Calculated properties

HSE06 gives the (110) surface of zinc-blende ZnS (F-43m) (3.8 Å film) a theoretical energy gap of 3.99 eV. In the lab, bulk ZnS (sphalerite, F-43m) shows a band gap of 3.6 eV.

PBE predicts that ordered Hf0.5Zr0.5SiO4 (No. 119) has a theoretical largest spacing between adjacent energy levels near the Fermi level of 4.680 eV and a theoretical energy of the lowest unoccupied state relative to the highest occupied state of 4.680 eV.

r2SCAN gives the rock-salt SnTe(001) surface (12.6 Å film) (remark: doubtful: the k-points may have missed a band edge, or a crossing of bands) a VBM depth below vacuum of 4.24 eV.

PBEsol predicts that Cu_{Ga}^{×} in CuGaSTe (No. 160) (28-atom cell) has a max. displacement of host atoms of 0.112 Å.